| Crystal | Space group | System | Theory | Remark | Result |
|---|---|---|---|---|---|
| amorphous In-Zn mixed oxide with a molar In-to-Zn ratio of 1:1 | - | Zn atom (bonded to 4 O; 4.00 Å from the defect) at an O vacancy (charge +2; the missing O was bonded to 2 In and 2 Zn; nearest metals In at 2.4 Å, In at 2.7 Å, Zn at 2.7 Å, Zn at 2.7 Å and Zn at 2.7 Å) | r²SCAN | such values missed their lab check; a learned potential made the glass | nuclear quadrupole coupling constant C_Q of ⁶⁷Zn 20.1 MHz; electric-field-gradient (EFG) asymmetry η 0.78 |
| bare (101̄0) face of GaN | - | Si atom (bonded to 3 Cl and Si, and to N of the surface) of intact adsorbed Si2Cl6, surface coverage 1.01 nm⁻² | r2SCAN ΔSCF on r2SCAN+rVV10 geometries | not checked against measurements; partly dissociated, with a bond stretched by over 18%; at best metastable, as a reacted form is lower | ΔBE(Si 2p3/2) vs. Si bonded to 3 Cl and Si in Si₂Cl₆(g) -1.42 eV; initial-state contribution to the Si 2p3/2 core-level shift relative to Si bonded to 3 Cl and Si in gas-phase Si₂Cl₆ 0.08 eV; core-hole screening contribution to the Si 2p3/2 binding energy shift with respect to Si bound to 3 Cl and another Si in gaseous Si₂Cl₆ -1.50 eV |
| anatase TiO2 with 1 Lu for Ti and 1 F for O in 16 formula units | - | lowest arrangement found, stress-free | DFT-LDA | the same calculation in r2SCAN+rVV10 missed its lab check; the rutile cell can't hold a distortion that may lower it; these methods wrongly put other TiO2 phases below rutile | energy with the rutile phase taken as zero -26.2 meV per formula unit |
| hydroxylated (1̄11) facet of m-ZrO₂ bearing 2.3 terminal and 2.3 bridging OH groups plus 2.3 adsorbed H₂O per nm² | - | surface O atom (bonded to 3 Zr, and to Zn of the adsorbate; 1.9 Å below the adsorbate-free surface's top heavy atom) beside the adsorbed product of the step O-H* + ZnEt2 → O-ZnEt* + C2H6, surface coverage 0.75 nm⁻² | HSE06 ΔSCF on r2SCAN+rVV10 geometries | its lab check passed, but had no case like this; the product may have lower forms | O 1s BE (vs. E_vac of the adsorbate-free surface, one-point calibration to experiment) 534.39 eV; XPS chemical shift of O 1s from the substrate component -0.11 eV |
| beta-Si3N4 | P63/m | C on N's site next to a vacancy of N, on the N site with 3 Si neighbours at a mean 1.73 Å and the N site with 3 Si neighbours at a mean 1.74 Å, net spin 1 μB at charge +1 and 0 μB at charge 0, in a metastable form at charge +1 | r2SCAN + one-dimensional multiphonon theory with HSE06 coupling | one charge is never the lowest (negative U); from an extrapolated curve; such values missed their lab check badly, and real capture can be far faster | hole capture cross-section σ_p at room temperature via direct multiphonon emission, defect charge q = 0 before capture 3.2e-15 cm² |
| W2C | P-31m | Au migration by the vacancy mechanism, on W's site, paired with a vacancy of W | optB86b-vdW on r2SCAN geometries | the same calculation in r2SCAN missed its lab check | activation energy for diffusion with a frozen-in vacancy concentration 2.59 eV |
| Si4O5N2 on Si(001) | - | Si atom (bonded to 1 H at 1.53 Å, 1 O at 1.64 Å and 2 Si at 2.35 to 2.38 Å; 2.2 Å from the defect's centre; 1.0 Å into the Si from the interface) at a regular Si-Si bond with added F (charge 0; spin moment 1 μB; 0.9 Å into the Si from the interface) in a stack | HSE06 ΔSCF | atoms' shifts narrowly missed their lab check; one small model of the interface; the mean of any spin-split line; a bond of the stack has broken; the frozen core made Si's shifts 12% too large in test molecules | ΔE_B(Si 2p) referenced to the mean E_B inside the Si without the defect 1.06 eV |
| vitreous AlN | - | reaction Al-N + H2S → Al-SH + H-N of one molecule with one Al-N bond, at one 1.84 Å bond picked for a low transition state, with the attacked Al bonded to 4 N, and the leaving N to 4 Al at angles of 87°, 119° and 125° to the bond, with the molecule beside it, before it reacts | r2SCAN+rVV10 | a learned potential made the glass; other bonds change too | Al···N separation of the attacked centre and the leaving atom 1.86 Å; distance between the attacked Al and the S of the molecule 2.41 Å; distance between the attacking molecule's sulfur and the transferring hydrogen 1.37 Å; N(leaving)–H(transferred) distance 2.61 Å |
| H-covered diamond(001)-2×1 | - | neutral Ge atom on C's site, 1.01 nm² cell | r2SCAN+rVV10 | - | Bader charge of the Ge atom in the sixth atomic layer 1.70 e; Bader charge of the Ge atom (in the ninth atomic layer) 1.70 e |
| Ag at an Ta site in a-Ta₅₀N₃₂O₁₈ | - | sample mean, one value per site | r²SCAN | not checked against measurements; a learned potential made the glass; some hops differ from the host atom's; only 2 sites gave a value; sites were chosen for an easy hop of the host's atom | binding energy to a neighboring Ta vacancy (positive = attractive) -0.02 eV |
| amorphous Ga-Zn oxide (Ga:Zn = 2:1) | - | Zn atom (bonded to 4 O; 3.34 Å from the defect) at interstitial H (charge +1; as a hydroxyl; nearest metals Ga at 2.2 Å, Ga at 2.4 Å, Ga at 2.6 Å, Ga at 3.1 Å and Zn at 3.3 Å) | HSE06 on r2SCAN geometries | such values missed their lab check; a learned potential made the glass | nuclear quadrupole coupling constant C_Q of ⁶⁷Zn 16.7 MHz |
| beta-Ga₂O₃ | No. 12 | (N_{O} + Zn_{Ga}) complex, charge +2, spin 1, on the Ga site with 4 O at a mean 1.84 Å and the O site with 3 Ga at a mean 1.91 Å, about C1 symmetry, nucleus: Zn with 3 O at 1.85 to 1.91 Å and 1 N at 2.20 Å, part of the defect, 2.2 Å from the atom with the most spin | DD-PBE0 on HSE06 geometries | the ground state is unsure; the isotropic part lacks core polarization | isotropic part of the zinc-67 hyperfine coupling -5.99 MHz; axial component (A∥ − A_iso)/2 of the ⁶⁷Zn hyperfine tensor 2.76 MHz |